Calculated properties

Formula, Symmetry, Method, Result, measured
brizziite (NaSbO3), -, DFT-r2SCAN, theoretical least direct gap 3.78 eV, band gap = 3.6 eV (ilmenite)
yttrium gold sulfide (YAuS2), R-3m, DFT-HSE06, theoretical least direct gap 3.61 eV; theoretical band gap with spin-orbit coupling 2.70 eV; density 5.40 g/cm³; energy above competing phases 26 meV/atom, -
Cd4TeSe3, P-43m, HSE06+D3, theoretical least direct gap 1.46 eV; density 5.81 g/cm³; energy above competing phases 12 meV/atom, -
BiSe2, C2/m, DFT-HSE06, theoretical least direct gap 1.22 eV; theoretical band gap with spin-orbit coupling 0.65 eV, -
scheelite WSrO4, -, DFT-HSE06, theoretical least direct gap 6.07 eV, -
BeSiP2, I-42d, LAK, theoretical least direct gap 1.92 eV, -
KCaCO3F, P-6m2, DFT-HSE06, theoretical least direct gap 6.17 eV, -
MnLi3SbO6, C2, r2SCAN+U, theoretical least direct gap 3.01 eV, -